Formula; Case; Method; Remark; Result
Ru atom dissolved interstitially in amorphous Al3O3N; q = +4, EF = Eg/2 above the VBM, average of the lowest-energy sites of all cells; DD-PBE0 on r2SCAN geometries; "not checked against measurements; a learned potential made the glass"; solution energy relative to an isolated Ru atom 0.27 eV
amorphous SiO2 with 4.1 OH per nm²; "isopropoxodimethylaluminium adsorbed on a full inhibitor layer of (dimethylamino)trimethylsilane (bound by SiMe3(NMe2) + H* → SiC3H9* + C2H7N; 2.8 per nm²), 1.45 nm² cell, gas at 10 Pa"; transition-state theory on r2SCAN+rVV10; "not checked against measurements; one patch of a glass that a learned potential made; the slab has a lower form; with estimated vibrations"; log10 of the fractional coverage of physisorbed or chemisorbed intact molecules in equilibrium with the gas at 250 °C, not counting reactions -7.9